At the harmonic transition-state theory on r2SCAN+rVV10//rev-vdW-DF2 level, the reaction Ru(cymene)(chd)* → Ru(cyclo[CH2CHCHCHCHCH])(cymene)* + H* on Ru(0001) precovered with 5.0 O per nm² (1.59 nm² cell, chd: 1,3-cyclohexadiene, cymene: p-cymene) (remark: the same calculation in rev-vdW-DF2 missed its lab check on clean surfaces' barriers; any barrier to entering the layer is left out; may be too fast, as any rise to the separated fragments isn't counted) shows a decadic logarithm of the reactive sticking coefficient at 300 °C in the absence of blocking by the layer of 0.0. According to harmonic transition-state theory on RPBE//rev-vdW-DF2, the reaction Ir(EtCp)(chd)* → Ir(cyclo[C(CHCH3)CHCHCHCH])(chd)* + H* on Ir(111) precovered with 5.6 CO per nm² (1.61 nm² cell, chd: 1,3-cyclohexadiene) (remark: any barrier to entering the layer is left out; may be too fast, as any rise to the separated fragments isn't counted) has a decadic logarithm of the reactive sticking coefficient at 300 °C in the absence of blocking by the layer of -22.3. According to harmonic transition-state theory on optB88-vdW//rev-vdW-DF2, the reaction (CH3)2NNH2* → N(CH3)2* + NH2* on Mo(110) precovered with 1.1 PhMe per nm² (1.75 nm² cell) (remark: the same calculation in rev-vdW-DF2 missed its lab check on clean surfaces' barriers; any barrier to entering the layer is left out; may be too fast, as any rise to the separated fragments isn't counted) has a decadic logarithm of the reactive sticking coefficient at 300 °C in the absence of blocking by the layer of 0.0. According to harmonic transition-state theory on RPBE//rev-vdW-DF2, the Si<sub>3</sub>H<sub>8</sub>* → SiH<sub>3</sub>SiH<sub>2</sub>SiH<sub>2</sub>* + H* step on Co/Si-terminated CoSi(100) carrying 0.6 preadsorbed 1,4-diisopropyl-1,4-diazabutadiene (iPr-dad) ligands per nm² (1.56 nm² cell, iPr-dad: 1,4-diisopropyl-1,4-diazabutadiene) has a decadic logarithm of the reactive sticking coefficient at 300 °C in the absence of blocking by the layer of 0.0. According to harmonic transition-state theory on rev-vdW-DF2, the reaction Si<sub>3</sub>H<sub>8</sub>* → SiH<sub>3</sub>SiH<sub>2</sub>SiH<sub>2</sub>* + H* on Ru/Si-terminated CsCl-type RuSi(110) with 3.1 PF<sub>3</sub> per nm² preadsorbed (0.97 nm² cell) (remark: this method missed its lab check on clean surfaces' barriers) has a decadic logarithm of the reactive sticking coefficient at 300 °C in the absence of blocking by the layer of 0.0. At the harmonic transition-state theory on r2SCAN+rVV10//rev-vdW-DF2 level, the reaction Rh(EtCp)(cod)* → Rh(cyclo[C(CHCH3)CHCHCHCH])(cod)* + H* on Rh(211) precovered with 1.1 (EtCp) per nm² (1.78 nm² cell, cod: 1,5-cyclooctadiene) (remark: the same calculation in rev-vdW-DF2 missed its lab check on clean surfaces' barriers; the slab's lower magnetic state isn't used; may be too fast, as any rise to the separated fragments isn't counted) shows a decadic logarithm of the reactive sticking coefficient at 300 °C in the absence of blocking by the layer of 0.0. At the harmonic transition-state theory on RPBE//rev-vdW-DF2 level, the elementary step Ni(CH<sub>2</sub>CHCH<sub>2</sub>)<sub>2</sub>* → Ni(CH<sub>2</sub>CHCH<sub>2</sub>)(CH<sub>2</sub>CCH<sub>2</sub>)* + H* on NiSi<sub>2</sub>(111) (Si termination) with CH<sub>2</sub>CHCH<sub>2</sub> pre-adsorbed at 5.2 per nm² (1.15 nm² cell) (remark: the layer has a lower arrangement that the search missed; the surface itself rearranges; the search may have missed a lower arrangement of the layer; may be too fast, as any rise to the separated fragments isn't counted) shows a decadic logarithm of the reactive sticking coefficient at 300 °C in the absence of blocking by the layer of -40.2. At the harmonic transition-state theory on optB88-vdW//rev-vdW-DF2 level, the reaction Cu(P(CH3)3)(Cp)* → Cu(P(CH3)3)* + (Cp)* on Al-terminated θ-CuAl2(001) precovered with 16.4 H per nm² (1.83 nm² cell) (remark: the same calculation in rev-vdW-DF2 missed its lab check on clean surfaces' barriers; the saddle has no imaginary mode on a rigid slab; the surface itself rearranges; may include a further rebuilding of the surface; any barrier to entering the layer is left out; may be too fast, as any rise to the separated fragments isn't counted) shows a decadic logarithm of the reactive sticking coefficient at 300 °C in the absence of blocking by the layer of 0.0. At the harmonic transition-state theory on r2SCAN+rVV10//rev-vdW-DF2 level, the reaction H<sub>2</sub>* → 2 H* on Al-terminated Al<sub>3</sub>Ta(110) precovered with 10.0 C per nm² (1.4 nm² cell) (remark: the same calculation in rev-vdW-DF2 missed its lab check on clean surfaces' barriers; the surface itself rearranges; counts from the reactant's rearranged layer; may include a further rebuilding of the surface; a lower path may have been missed) shows a decadic logarithm of the reactive sticking coefficient at 300 °C in the absence of blocking by the layer of -4.2. According to harmonic transition-state theory on RPBE//rev-vdW-DF2, the reaction SiHCl<sub>3</sub>* → SiCl<sub>3</sub>* + H* on Si-terminated PtSi(011) (axes b < a < c) precovered with 5.1 F per nm² (1.58 nm² cell) (remark: may be too fast, as any rise to the separated fragments isn't counted) has a decadic logarithm of the reactive sticking coefficient at 300 °C in the absence of blocking by the layer of -18.4. According to harmonic transition-state theory on RPBE//rev-vdW-DF2, ScBr<sub>3</sub>(ad) → ScBr<sub>2</sub>(ad) + Br(ad) on Al/Sc-terminated Al<sub>3</sub>Sc(111) precovered with 10.3 × 10¹⁴ Sc atoms/cm² (1.16 nm² cell) (remark: may be too fast, as any rise to the separated fragments isn't counted) has a base-10 logarithm of the reactive sticking coefficient at 300 °C of 0.0. According to harmonic transition-state theory on r2SCAN+rVV10//rev-vdW-DF2, the reaction Ti(N(CH3)2)3(Cp)* → Ti(cyclo[CCHCHCHCH])(N(CH3)2)3* + H* on Si-terminated C54-TiSi2(111) precovered with 13.2 H per nm² (1.82 nm² cell) (remark: the same calculation in rev-vdW-DF2 missed its lab check on clean surfaces' barriers; the layer has a lower arrangement that the search missed; the surface itself rearranges; counts from the reactant's rearranged layer; the top may be too high, as its layer is in a higher form than the reactant's; the search may have missed a lower arrangement of the layer; may include a further rebuilding of the surface; may be too fast, as any rise to the separated fragments isn't counted) has a decadic logarithm of the reactive sticking coefficient at 300 °C in the absence of blocking by the layer of -11.1. According to harmonic transition-state theory on rev-vdW-DF2, the reaction SiH3Cl* → SiH2Cl* + H* on Si-terminated Mo3Si(110) precovered with 17.0 O per nm² (1.35 nm² cell) (remark: this method missed its lab check on clean surfaces' barriers; the layer has a lower arrangement that the search missed; the surface itself rearranges; counts from the reactant's rearranged layer; the top may be too high, as its layer is in a higher form than the reactant's; the search may have missed a lower arrangement of the layer; may include a further rebuilding of the surface; only an estimate, as no saddle converged) has a decadic logarithm of the reactive sticking coefficient at 300 °C in the absence of blocking by the layer of -38.9. According to harmonic transition-state theory on optB88-vdW//rev-vdW-DF2, the reaction AlI3* → AlI2* + I* on Al/Ni-terminated NiAl(110) precovered with 2.4 dmap per nm² (1.64 nm² cell, dmap: 1-dimethylamino-2-propoxide) (remark: the same calculation in rev-vdW-DF2 missed its lab check on clean surfaces' barriers; the layer has a lower arrangement that the search missed; the saddle has no imaginary mode on a rigid slab; any barrier to entering the layer is left out; may be too fast, as any rise to the separated fragments isn't counted) has a decadic logarithm of the reactive sticking coefficient at 300 °C in the absence of blocking by the layer of 0.0. At the harmonic transition-state theory on rev-vdW-DF2 level, NiCl<sub>2</sub>* → NiCl* + Cl* on the Ni-terminated δ-Ni<sub>2</sub>Si(100) surface (b < a < c setting) with 13.4 Si/nm² preadsorbed (1.05 nm² cell) (remark: this method missed its lab check on clean surfaces' barriers; the saddle is mainly another motion than the bond's breaking) shows a base-10 logarithm of the reactive sticking coefficient at 300 °C of 0.0. According to harmonic transition-state theory on RPBE//rev-vdW-DF2, SiCl<sub>2</sub>* → SiCl* + Cl* on Ni/Si-terminated NiSi(111) with 3.5 Cl per nm² already adsorbed (1.16 nm² cell) (remark: the saddle has no imaginary mode on a rigid slab; the surface itself rearranges; any barrier to entering the layer is left out) has a decadic logarithm of the reactive sticking coefficient at 300 °C in the absence of blocking by the layer of -0.6. At the harmonic transition-state theory on rev-vdW-DF2 level, AlI<sub>3</sub>(ads) → AlI<sub>2</sub>(ads) + I(ads) on Al<sub>3</sub>Ti(110) (Al termination, Ti precoverage 17.9 nm⁻²) (1.4 nm² cell) (remark: this method missed its lab check on clean surfaces' barriers; the surface itself rearranges; the program warned about an electronic state; the saddle is mainly another motion than the bond's breaking; may be too fast, as any rise to the separated fragments isn't counted; further bonds break past the saddle) shows a base-10 logarithm of the reactive sticking coefficient at 300 °C of 0.0. According to harmonic transition-state theory on optB88-vdW//rev-vdW-DF2, the reaction Al(acac)(CH3)2* → Al(CH3)2* + acac* on Pt(111) (acac: acetylacetonate) (remark: the same calculation in rev-vdW-DF2 missed its lab check on barriers; a reactant or product has no intact minimum; further bonds break past the saddle) has a base-10 logarithm of the reactive sticking coefficient at 300 °C of 0.0. According to harmonic transition-state theory on RPBE//rev-vdW-DF2, the reaction Co(acac)2* → Co(CH3C(O)CHC(CH2)O)(acac)* + H* on Si-terminated CoSi2(111) precovered with 4.7 I per nm² (1.49 nm² cell, acac: acetylacetonate) (remark: the layer rearranges into a higher form than its reference, and a lower one may exist; may be too fast, as any rise to the separated fragments isn't counted) has a decadic logarithm of the reactive sticking coefficient at 300 °C in the absence of blocking by the layer of -32.6. According to harmonic transition-state theory on optB88-vdW//rev-vdW-DF2, the reaction N2* → 2 N* on Si-terminated NbSi2(10-12) precovered with 5.9 N per nm² (1.53 nm² cell) (remark: the same calculation in rev-vdW-DF2 missed its lab check on clean surfaces' barriers; the surface itself rearranges; counts from the reactant's rearranged layer) has a decadic logarithm of the reactive sticking coefficient at 300 °C in the absence of blocking by the layer of -8.4. According to harmonic transition-state theory on RPBE//rev-vdW-DF2, HI* dissociation into H* and I* on F-precovered, Si-terminated tetragonal WSi<sub>2</sub>(112) (14.5 F/nm²) (1.24 nm² cell) (remark: the layer has a lower arrangement that the search missed; the surface itself rearranges; counts from the reactant's rearranged layer; the top may be too high, as its layer is in a higher form than the reactant's; may include a further rebuilding of the surface) has a decadic logarithm of the reactive sticking coefficient at 300 °C in the absence of blocking by the layer of -14.7.